Calculated properties

According to r²SCAN+rVV10, a free-standing (010) film of 6 cation layers cut from polar orthorhombic (Pca21) ZrO2 (polar axis c, with 2 NH3 taken up on each face per 27 Å² cell) (remark: the same calculation in HSE06 missed its lab check; sensitive to the arrangement of H; the k-mesh can miss a band edge) has an ionization energy from the bulk VBM averaged over both surfaces of 4.54 eV.
At the r²SCAN+rVV10 level, a freestanding (101)-oriented HfO$_{2}$ thin film 8 cation layers thick, cut from the ferroelectric orthorhombic Pca2_1 phase (polar axis c, with 1 × (O added as a peroxide) on each face per 36 Å² cell) (remark: not checked against measurements; it may have no barrier to the lower form; only metastable; the k-mesh can miss a band edge) shows an ionization energy at the positive polar face of 4.06 eV, an electron affinity (positive polarization face) of 2.21 eV and a theoretical bandgap (counting any surface states) of 1.86 eV.